Calculated properties

When Mg₂Se₃Sn [Immm] is calculated with GGA-PBEsol, the E_f is -0.94 eV atom⁻¹.
We ran PBE+D3 on AsCa₂ [I4/mmm] (remark: doubtful: it includes the strain energy of another functional's geometry) and found that its E_f is -1.05 eV atom⁻¹.
When TaNbO4 [Cmmm] is calculated with PW91 (remark: doubtful: it includes the strain energy of another functional's geometry), the E_f is -2.65 eV atom⁻¹.
We ran GGA-PBE on NbTaV2Si4 [Pmm2] (remark: doubtful: it includes the strain energy of another functional's geometry) and found that its E_f is -0.29 eV atom⁻¹.
When Au₃PdSn₄ [P3̄m1] is calculated with rSCAN (remark: doubtful: it includes the strain energy of another functional's geometry), the E_f is -0.23 eV atom⁻¹.
We ran r2SCAN+SOC on CaZnAsI [R3m] (remark: doubtful: it includes the strain energy of another functional's geometry) and found that its E_f is -1.12 eV atom⁻¹.
We ran GGA-PBE on HfO₈TaTi₂ [P4̄m2] and found that its E_f is -2.96 eV atom⁻¹.
When NbO₅Ta [P2/m] is calculated with GGA-PBE (remark: doubtful: it includes the strain energy of another functional's geometry), the E_f is -2.73 eV atom⁻¹.
When C₄Ge₂Si₅Zr [R3] is calculated with r²SCAN, the E_f is -0.01 eV atom⁻¹.
We ran GGA-PBE on TaMoSe4 [P-6m2] (remark: doubtful: it includes the strain energy of another functional's geometry) and found that its E_f is -0.71 eV atom⁻¹.
We ran r²SCAN on ordered CoGe₀.₂₅Si₀.₇₅ [R3] (remark: doubtful: it includes the strain energy of another functional's geometry) and found that its E_f is -0.36 eV atom⁻¹.
We ran GGA-PBE on ZrTaSi4 [Amm2] (remark: doubtful: it includes the strain energy of another functional's geometry) and found that its E_f is -0.45 eV atom⁻¹.